Computed values

LDA predicts that Co substituting for Cu (Co_Cu) in CuGa5 (I4/mcm) (1/4 substitution) has a DOS within ~0.4 eV of EF of 0.260 states/eV per atom.
r2SCAN predicts that Au substituting for Ag (Au_Ag) in AgCu5Zn4 (P4/mmm) (1/4 substitution) (remark: doubtful) has a DOS within ~0.4 eV of EF of 0.226 states/eV per atom.
r2SCAN predicts that a neutral vacancy on the Y sublattice (V_Y) (site 2 of 3) in Y5RuIn4 (P4/mmm) (40-atom simulation cell) has a DOS within ~0.4 eV of EF of 0.549 states/eV per atom.
MS1 gives Ca2Pt3Sb (R-3m) a DOS within ~0.4 eV of EF of 0.432 states/eV per atom.
PBEsol gives Sr substituting for La (Sr_La) (site 2 of 2) in La3Y12Sc (P4/mmm) (1/6 substitution) a DOS within ~0.4 eV of EF of 1.564 states/eV per atom.
optB86b-vdW predicts that P substituting for C (P_C) (site 4 of 5) in NbWSi3C5 (P3m1) (1/20 substitution) has a DOS within ~0.4 eV of EF of 0.347 states/eV per atom.
r2SCAN predicts that a neutral vacancy on the Co sublattice (V_Co) (6-fold site) in Y3Co7Ni2 (C2/m) (36-atom simulation cell) has a DOS within ~0.4 eV of EF of 0.903 states/eV per atom, a spin polarisation in the vicinity of the Fermi level of -56.38 %, a net magnetic moment of the simulation cell (spin only) of 27.37 μB and a largest atomic spin magnetic moment of 1.710 μB.
optB86b-vdW predicts that VSiGe (P3112) has a DOS within ~0.4 eV of EF of 0.495 states/eV per atom.
LDA predicts that Ti substituting for Ca (Ti_Ca) (next to 12 Al and 4 Ca) in Ca3YAl8 (P3m1) (1/9 substitution) has a DOS within ~0.4 eV of EF of 0.561 states/eV per atom.
OFR2 predicts that metallic silver (remark: doubtful) has a DOS within ~0.4 eV of EF of 0.292 states/eV per atom.
PBEsol predicts that O substituting for B (O_B) in TbRu3B2 (P6/mmm) (O doping level: 16.7%) has a DOS within ~0.4 eV of EF of 1.383 states/eV per atom, a spin polarisation in the vicinity of the Fermi level of -55.99 %, a net magnetic moment of the simulation cell (spin only) of 18.35 μB and a largest atomic spin magnetic moment of 5.936 μB.
HSEsol predicts that Zr2TiSi2 (P4/mbm) has a DOS within ~0.4 eV of EF of 0.656 states/eV per atom.
HISS predicts that neutral antisite Mn on the B sublattice (Mn_B) (next to 2 B, 2 Co, 4 Fe and 2 Mn) in MnFe6CoB4 (Cmm2) (36-atom simulation cell) has a DOS within ~0.4 eV of EF of 0.229 states/eV per atom, a spin polarisation in the vicinity of the Fermi level of -14.06 %, a net magnetic moment of the simulation cell (spin only) of 62.58 μB and a largest atomic spin magnetic moment of 3.408 μB.
r2SCAN predicts that a neutral Si vacancy (site 1 of 3) in Pt9NiSi5 (I-4m2) (30-atom cell) has a DOS within ~0.4 eV of EF of 0.293 states/eV per atom.
optPBE-vdW predicts that TaPtGe (Pnma) has a DOS within ~0.4 eV of EF of 0.522 states/eV per atom.
r2SCAN gives Cu substituting for Pd (Cu_Pd) in Mg5PdZn2 (Fmmm) (1/4 substitution) (remark: doubtful) a DOS within ~0.4 eV of EF of 0.296 states/eV per atom.
HSE03 predicts that neutral antisite Sn on the As sublattice (Sn_As) in Sn3Sb2As (I4/mmm) (30-atom simulation cell) has a DOS within ~0.4 eV of EF of 0.409 states/eV per atom.
r²SCAN+SOC predicts that neutral antisite Mo on the vanadium sublattice (Mo_V) (next to 4 Mo and 4 V) in V5Mo4 (I4/mmm) (27-atom simulation cell) has a DOS within ~0.4 eV of EF of 0.857 states/eV per atom.
HSEsol predicts that neutral antisite Ge on the Ga sublattice (Ge_Ga) in Rh5Ga2Ge (Pbam) (32-atom simulation cell) has a DOS within ~0.4 eV of EF of 0.377 states/eV per atom.
PBEsol predicts that a neutral vacancy on the Ta sublattice (V_Ta) in Ti3TaN (Pm-3m) (40-atom simulation cell) has a DOS within ~0.4 eV of EF of 0.750 states/eV per atom.
r2SCAN predicts that Cu substituting for Ag (next to 10 Ag) in ScAg5 (P4/mmm) (1 in 20) has a DOS within ~0.4 eV of EF of 0.412 states/eV per atom.
vdW-DF3-opt2 gives a neutral vacancy on the Ta sublattice (V_Ta) (site 2 of 2) in Ta2W2SSe7 (P3m1) (48-atom simulation cell) a DOS within ~0.4 eV of EF of 0.321 states/eV per atom.
MS-B86bl gives P substituting for Sb in V6GeSb (Pm-3) (1 in 4) a DOS within ~0.4 eV of EF of 1.032 states/eV per atom.
PBEsol gives Ga substituting for Cd (Ga_Cd) in rock salt cadmium monoxide (1/16 substitution) a DOS within ~0.4 eV of EF of 0.038 states/eV per atom.
PBEsol predicts that Zr2Co2Al (P4/mbm) has a DOS within ~0.4 eV of EF of 0.967 states/eV per atom.
BLYP predicts that WRu3Si2 (P4/mmm) has a DOS within ~0.4 eV of EF of 0.410 states/eV per atom.
optB88-vdW gives Sn substituting for vanadium (Sn_V) in VW2B2 (P4/mbm) (1/6 substitution) a DOS within ~0.4 eV of EF of 0.444 states/eV per atom.
HSE06 predicts that a neutral vacancy on the La sublattice (V_La) in LaScPd6 (P4/mmm) (32-atom simulation cell) has a DOS within ~0.4 eV of EF of 0.314 states/eV per atom.
r²SCAN+rVV10 gives Co substituting for Ru (Co_Ru) (16-fold site) in Cr9Ru4 (R-3m) (1/16 substitution) a DOS within ~0.4 eV of EF of 0.987 states/eV per atom.
PBEsol gives Ag6CuPt7 (Amm2) (remark: doubtful) a DOS within ~0.4 eV of EF of 0.720 states/eV per atom.
r2SCAN predicts that Al substituting for Ga (Al_Ga) in Zr5Ga2C3 (C2/m) (1/6 substitution) has a DOS within ~0.4 eV of EF of 0.297 states/eV per atom.
HSE06 predicts that GaAl2PAs2 (C2/m) has a DOS within ~0.4 eV of EF of 0.309 states/eV per atom.